Computed values

DFT-PBE predicts that Zn₂SnGeO₆ (R3, #146) has an electron band mass of 0.19 m₀.

LAK gives LaYAl₂O₆ (R32, #155) an electron band mass of 1.16 m₀.

DFT-PBE predicts that AgAuS (Cmcm, #63) has an electron band mass of 0.12 m₀.

DFT-r2SCAN predicts that BaSrHfZrO₆ (F4̄3m, #216) has an electron band mass of 0.51 m₀.